Calculated properties

Q: What does r2SCAN meta-GGA give for the H interstitial complexed with the Ga vacancy in GaSb (charge -2, atom: Sb with 3 Ga at 2.63 to 2.64 Å, 2.3 Å from the defect)?
A: The Bader charge of Sb (ground state) is -0.21 e and the change in the Bader charge of Sb (from the perfect crystal) is 0.10 e.